Computed values

the second transition state in the aqueous cleavage of the Si-O bond of Si(OH)3-OSi(OH)3 (a cluster model of SiO2) by HF with acetic acid, 3 further explicit waters, etchant at 1 mol/L, its parts already together, associative path; at this point: H transfer by B3LYP-D4/C-PCM => r(Si–O_leaving) 1.899 Å, unsigned wavenumber of the imaginary mode 537 cm⁻¹
aqueous cleavage of the Si-O bond of SiH-O at a corner of the cage Si4O6, whose other corners bear H (a cluster model of hydrogen silsesquioxane) by water, in neat water with 3 additional explicit waters, associative route by r2SCAN-D4/SMD//B3LYP-D4 (remark: this method missed its lab check) => ΔG‡ at 25 °C (maximum rise in G from the reactants or any prior minimum) 39.2 kJ/mol, lg(k/s⁻¹) per bond from Eyring theory in pure H2O at 25 °C 5.9
the aqueous cleavage of the Si-O bond of Si(CH3)3-OSi(OH)3 (a cluster model of a silylated oxide or low-k film) by OH⁻ with N(CH3)4⁺, 3 further explicit waters, etchant at 1 mol/L, its parts already together, associative path by PBE0-D3(BJ)/SMD//B3LYP-D4 (remark: this method missed its lab check; the change with temperature is unreliable) => decadic logarithm of the Eyring–Polanyi rate per bond in s⁻¹ at 80 °C with the pre-formed etchant complex at 1 mol dm⁻³ -0.7
Sc-P co-doped m-HfO₂ (P21/c), 9.38 cat% Sc and 9.38 cat% P, stress-free, Hf₂₆Sc₃P₃O₆₄ SQS supercell, one configuration by r2SCAN+rVV10 => average Bader charge of Sc 2.11 e, average Bader charge of Hf 2.72 e, average Bader charge of P 3.78 e, average Bader charge of O -1.38 e
otherwise H-covered Si(001)-2×1 with rebonded SB steps, reaction SiH2Cl2(g) → SiHCl2* + H* (dissociative adsorption) at two neighbouring rebonded atoms at a step's foot (bare Si and bare Si), 4.73 nm² cell by r2SCAN+rVV10 (remark: not checked against measurements) => binding energy before reaction (negative if bound) -0.35 eV, reaction energy relative to the separated reactants -2.66 eV
bixbyite In₂O₃ (Ia3̄, no. 206), migration of the Ge interstitial, path: the lowest for long-range travel, charge +4 by HSE06 (remark: depends on the cell's size; a rival form or path lies close; not checked against measurements) => lowest eigenvalue of the saddle-point elastic dipole tensor relative to the orientation-averaged ground state (positive for lattice expansion) -20.5 eV, intermediate principal value of the saddle-point elastic dipole tensor relative to the orientation-averaged ground state (positive = expansive) 0.8 eV, highest principal value of the activation elastic dipole tensor (saddle point minus orientation-averaged ground state, positive for expansion) 7.5 eV
reactant complex of the gas-phase abstraction Pt(CH3)2(cod) + H → Pt(CH2)(CH3)(cod) + H2, doublet; cod: 1,5-cyclooctadiene by ωB97X-D3(BJ) => r_C–H (bond cleaved in the reaction) 1.10 Å, C-H Mayer bond order (bond broken by the reaction) 0.95, hydrogen–hydrogen distance for the bond formed by the reaction 2.64 Å, H–H Mayer bond order (bond formed in the reaction) 0.00
surface reaction C5H5* + O* → cyclo[CCHCHCHCH]* + OH* over Ni(111) by optB88-vdW//rev-vdW-DF2 (remark: not checked against measurements) => Δ_rE for separately adsorbed species 0.90 eV
a free-standing (011) film of 8 cation layers cut from polar orthorhombic (Pca21) ZrO2, polar axis c, at -1.5% biaxial strain, bare, faces named by its polarization as cut by r2SCAN+rVV10 (remark: this method missed its lab check; the film left that phase as it relaxed, and what it became depends on the search) => interlayer relaxation between cation layers 7 and 8 relative to the bulk (numbered from the positive polar surface) -34.8 %
wurtzite GaN, Zr_Ga, [defect] = 1×10²⁰ cm⁻³, q = +1, ignoring scattering from mobile carriers by r2SCAN + T-matrix and Boltzmann transport (remark: this method missed its lab check on dopants that give free carriers; the defect's scattering is probably a little low) => κ_L (⊥ c, 300 K) 158 W/mK, lattice thermal conductivity along the c axis at 300 K 145 W/mK
TiN (100), bare, MoO2Cl2 adsorbed on a full inhibitor layer of diethyl sulfide (bound by Et2S → C2H5S* + C2H5*; 2.2 per nm²), 1.78 nm² of surface per supercell by r2SCAN+rVV10 (remark: not checked against measurements) => energy change on adsorption of the intact molecule (negative if bound) -3.03 eV
amorphous ternary oxide containing gallium and zinc in a mole ratio of 1 to 5, O atom (bonded to 5 Zn at 2.02 to 2.30 Å), non-defective cell, melt-quench realization 1 by LAK on r2SCAN geometries (remark: such values missed their lab check; a learned potential made the glass) => ¹⁷O quadrupole coupling constant (C_Q) -1.62 MHz
stepped (0001) surface of 4H-SiC (bilayer step height), all other surface sites capped by H, reaction SiH3Cl(g) → SiH3* + Cl* (dissociative adsorption; SiH3 goes to the C atom and Cl to the Si atom) at an atom of a step's edge and a top atom bonded to it (bare C and bare Si), slab model with a 2.62 nm² lateral cell by r2SCAN+rVV10 => change in the pre-reaction adsorption energy on including ZPE 0.05 eV, zero-point vibrational energy (ZPVE) correction to the reaction energy of the product relative to the separated reactants 0.09 eV
cyclo[CH(CH₃)CH₂CH₂CH₂CH₂]* on Ir(111) by rev-vdW-DF2 (remark: this method missed its lab check) => adsorbate binding energy (negative = attractive) -0.79 eV, E_f (vs. CH₄(g), H₂(g)) 3.21 eV
chlorine-terminated germanium (111) with one Ge-Cl bond per top-layer atom, etch step (*Ge)3GeCl + HF(g) → (*Ge)3GeF + HCl(g) (HF replacing Cl), simulation box with 1.25 nm² in-plane area by transition-state theory on HSE06-D3(BJ)//r2SCAN+rVV10 with a CCSD(T) cluster correction (remark: r2SCAN+rVV10 missed its lab check on barriers) => log10 reaction rate (s⁻¹ per free site, from gas, 1 Torr, 25 °C) -19.9, log10 reaction rate (s⁻¹ per free site, from gas, 1 Torr, 250 °C) -10.2, log10 reaction rate (s⁻¹ per free site, from gas, 1 Torr, 600 °C) -5.0, base-10 logarithm of the first-order rate constant in s⁻¹ for reaction of the adsorbed reactant at 25 °C -12.8
rutile (O₂Ti), Fe_Ti, charge +2, spin 2, about Cs symmetry, nucleus: Ti with 6 O at 1.86 to 2.08 Å, 2.98 Å from the atom with the most spin by HSE06 (remark: not checked against measurements) => C_Q(⁴⁷Ti) 17.4 MHz, quadrupole asymmetry parameter 0.71
β-N₄Si₃ (P6₃/m, no. 176), Sb_N, charge -3, spin 1/2, on the N site with 3 Si at a mean 1.74 Å, about C1 symmetry, nucleus: Si with 3 N at 1.82 to 1.84 Å and 1 Si at 2.40 Å, 3.04 Å from the atom with the most spin by HSE06 (remark: this charge is never the stable one) => N↑ − N↓ in the atom's Voronoi cell 0.101 electrons, s-projected spin magnetization within the atom's PAW sphere 0.004 electrons, site-projected net spin of p character (PAW sphere) 0.019 electrons, N_d↑ − N_d↓ in the atom's PAW sphere 0.014 electrons
alpha-quartz GeO₂, Wᵢ by HSE06 (remark: this charge state isn't settled) => W–O nearest-neighbour bond length for charge +4 1.70 Å, W–O nearest-neighbour bond length for charge +3 1.79 Å, W–O nearest-neighbour bond length for charge +2 1.75 Å
amorphous oxide with a metal composition of In:Ga:Zn = 2:1:1, Zn atom (neighbours O at 1.92, 1.96, 2.05 and 2.16 Å; nearest metal In at 3.02 Å), non-defective cell, melt-quench realization 2 by HSE06 ΔSCF on r2SCAN geometries (remark: not checked against measurements; a learned potential made the glass) => Zn 2p core-level shift (CLS) from the mean Zn binding energy in the pristine film 0.11 eV
Cl⁺ loss from the rearranged gas-phase CrO₂Cl₂⁺ ion to give CrO₂Cl by ωB97M-V//ωB97X-D3(BJ) (remark: not checked against measurements; unsure, as CCSD(T) disagrees; the double hybrid and the other functionals disagree) => reaction energy for dissociation at 0 K 4.52 eV
SiH₂(GeH₃)-GeH₃ + HO₂⁻ reaction in aqueous solution (Si–Ge bond oxidation, SiGe cluster model), multistep oxidation in 1 M etchant with 3 extra explicit solvent waters by PBE0-D3(BJ)/SMD//B3LYP-D4 (remark: this method missed its lab check; the change with temperature is unreliable; ωB97M-V's barriers for Ge and SiGe are far above those from measured etch rates) => log10 of the per-bond transition state theory rate in s⁻¹ at 80 °C in 1 M etchant 4.4
H₂ adsorbed on the Si-terminated (112) surface of tetragonal MoSi₂ by rev-vdW-DF2 (remark: this method missed its lab check) => adsorbate binding energy (negative = attractive) -0.06 eV
amorphous oxide with a metal composition of In:Ga:Zn = 1:1:4, Zn atom (bonded to 4 O; 3.43 Å from the defect) at an O vacancy (charge 0; the missing O was bonded to 1 In, 1 Ga and 2 Zn; nearest metals Ga at 1.6 Å, Zn at 1.7 Å, In at 2.4 Å, Zn at 2.6 Å and Zn at 3.3 Å) by LAK on r2SCAN geometries (remark: such values missed their lab check; a learned potential made the glass) => ⁶⁷Zn quadrupolar coupling constant C_Q -18.9 MHz
interstitial O in amorphous InGaZnO4 of low density (4.75 g/cm³), charge 0, as a peroxide ion, with O bonded to Zn at 1.96 Å, Ga at 2.13 Å, and O bonded to Zn at 2.02 Å, In at 2.16 Å by r2SCAN (remark: a learned potential made the glass) => internuclear separation of the bonded O–O pair 1.484 Å, maximum harmonic wavenumber ν̃_max of the defect atoms, host held fixed 877 cm⁻¹, mean QTAIM charge of those O atoms -0.70 e